a-InGaZnO4 (cooling rate 270 K/ps), O atom (bonded to 2 In and 2 Zn; 3.86 Å from the defect) at an O vacancy (charge +2; the missing O was bonded to 1 In, 1 Ga and 2 Zn; nearest metals In at 2.2 Å, Ga at 2.4 Å, Zn at 2.4 Å, Zn at 2.5 Å and In at 3.6 Å) | r²SCAN (remark: such values missed their lab check; a learned potential made the glass; the sign means little, as η is near 1) | ¹⁷O quadrupolar coupling constant C_Q 3.70 MHz | electric field gradient asymmetry parameter 0.97
amorphous In-Ga-Zn-O (In:Ga:Zn = 3:1:2), O atom (bonded to 2 In and 1 Ga; 1.69 Å from the defect) at interstitial H (charge -1; as a hydroxyl; nearest metals Zn at 2.3 Å, Ga at 2.4 Å, Zn at 2.7 Å, In at 2.8 Å and Ga at 2.8 Å) | r²SCAN (remark: such values missed their lab check; a learned potential made the glass; it may ionize in a larger cell; metals trap two of the electrons, and in HSE06 such forms are almost never as stable as charge +1; includes a lasting rearrangement of the glass) | ¹⁷O quadrupolar coupling constant C_Q 4.21 MHz | electric field gradient asymmetry parameter 0.41
amorphous Ga-Zn oxide (Ga:Zn = 5:1), O atom (bonded to 2 Ga and 1 Zn; 3.24 Å from the defect) at an O vacancy holding one H (charge -1; as H on metal; the missing O was bonded to 3 Ga; nearest metals Ga at 1.3 Å, Ga at 2.0 Å, Ga at 2.4 Å, Ga at 3.0 Å and Ga at 3.5 Å) | LAK on r2SCAN geometries (remark: such values missed their lab check; a learned potential made the glass; metals trap two of the electrons, and in HSE06 such forms are almost never as stable as charge +1) | ¹⁷O quadrupolar coupling constant C_Q 5.43 MHz
amorphous In-Ga-Zn oxide (In:Ga:Zn = 2:1:3), O atom (bonded to 2 In, 1 Ga and 1 Zn; 3.28 Å from the defect) at an O vacancy (charge 0; the missing O was bonded to 1 In, 1 Ga and 2 Zn; nearest metals Zn at 1.7 Å, In at 1.7 Å, Ga at 2.0 Å, Zn at 2.4 Å and Zn at 3.5 Å) | r²SCAN (remark: such values missed their lab check; a learned potential made the glass; it may ionize in a larger cell; includes a lasting rearrangement of the glass) | ¹⁷O quadrupolar coupling constant C_Q 3.00 MHz | electric field gradient asymmetry parameter 0.85
amorphous In-Ga-Zn-O (In:Ga:Zn = 1:3:6), O atom (neighbours Zn at 1.82 Å (which has 4 O), Ga at 1.82 Å (4 O), Zn at 1.94 Å (4 O); 3.88 Å from the defect) at an O vacancy holding one H (charge -1; as H on metal; the missing O was bonded to 1 In, 2 Ga and 1 Zn; nearest metals Ga at 1.7 Å, Ga at 1.7 Å, Zn at 1.9 Å, In at 2.6 Å and Ga at 3.2 Å) | LAK on r2SCAN geometries (remark: such values missed their lab check; a learned potential made the glass; metals trap two of the electrons, and in HSE06 such forms are almost never as stable as charge +1) | ¹⁷O quadrupolar coupling constant C_Q -4.96 MHz | electric field gradient asymmetry parameter 0.51
amorphous In2O3 (a-In2O3), O atom (bonded to 4 In; 3.43 Å from the defect) at an O vacancy holding one H (charge -1; as H on metal; the missing O was bonded to 3 In; nearest metals In at 1.8 Å, In at 1.9 Å, In at 2.2 Å, In at 3.5 Å and In at 3.5 Å) | HSE06 on r2SCAN geometries (remark: such values missed their lab check; a learned potential made the glass; it may ionize in a larger cell; metals trap two of the electrons, and in HSE06 such forms are almost never as stable as charge +1) | ¹⁷O quadrupolar coupling constant C_Q 2.07 MHz
amorphous In-Ga-Zn-O (In:Ga:Zn = 2:1:2), O atom (bonded to 2 In and 2 Zn at 1.92 to 2.20 Å), quenched structure 1, no defects | r2SCAN with semicore states (remark: such values missed their lab check; a learned potential made the glass) | ¹⁷O quadrupolar coupling constant C_Q 3.49 MHz
amorphous In-Ga-Zn-O (In:Ga:Zn = 1:2:1), O atom (bonded to 2 Ga and 1 Zn; 2.68 Å from the defect) at an O vacancy (charge 0; the missing O was bonded to 1 In and 2 Ga; nearest metals Ga at 1.4 Å, In at 1.7 Å, Ga at 2.9 Å, Zn at 3.3 Å and Ga at 3.4 Å) | LAK on r2SCAN geometries (remark: such values missed their lab check; a learned potential made the glass) | ¹⁷O quadrupolar coupling constant C_Q 4.25 MHz
amorphous In-Ga-Zn oxide (In:Ga:Zn = 2:2:1), O atom (bonded to 3 In and 1 Zn at 1.98 to 2.24 Å), defect-free, quenched sample 1 | r2SCAN with semicore states (remark: such values missed their lab check; a learned potential made the glass; the sign means little, as η is near 1) | ¹⁷O quadrupolar coupling constant C_Q -1.56 MHz
indium gallium oxide (amorphous, 1 In per 1 Ga), O atom (bonded to 3 In and 1 Ga; 2.92 Å from the defect) at an O vacancy holding two H (charge 0; as two H on metals; the missing O was bonded to 1 In and 2 Ga; nearest metals Ga at 1.9 Å, Ga at 2.0 Å, In at 2.2 Å, In at 3.2 Å and Ga at 3.2 Å) | HSE06 on r2SCAN geometries (remark: such values missed their lab check; a learned potential made the glass) | ¹⁷O quadrupolar coupling constant C_Q 2.96 MHz
indium gallium oxide (amorphous, 1 In per 2 Ga), O atom (bonded to 2 In and 2 Ga; to 1 In and 2 Ga without the defect; 2.93 Å from the defect) at an O vacancy (charge +2; the missing O was bonded to 1 In and 2 Ga; nearest metals Ga at 1.8 Å, Ga at 2.2 Å, In at 2.7 Å, Ga at 3.5 Å and Ga at 3.5 Å) | HSE06 on r2SCAN geometries (remark: such values missed their lab check; a learned potential made the glass; includes a lasting rearrangement of the glass) | ¹⁷O quadrupolar coupling constant C_Q 3.28 MHz
amorphous In-Ga-Zn oxide (In:Ga:Zn = 1:3:2), O atom (bonded to 1 Ga and 2 Zn; 3.33 Å from the defect) at an O vacancy (charge 0; the missing O was bonded to 3 Ga; nearest metals Ga at 1.4 Å, Ga at 1.6 Å, Ga at 3.3 Å, Zn at 3.3 Å and Zn at 3.3 Å) | LAK on r2SCAN geometries (remark: such values missed their lab check; a learned potential made the glass) | ¹⁷O quadrupolar coupling constant C_Q 4.11 MHz